{"formula": "dititanium nitride", "sg": "P4_2/mnm, tetragonal", "case": "Ir_{i} migration", "xc": "r2SCAN", "μ(Ir) at the transition state [μB]": 0, "saddle-point relaxation volume [Å^3]": 15.9, "nearest iridium-titanium distance at the transition state [Å]": 2.19, "nearest iridium-nitrogen distance at the transition state [Å]": 2.63}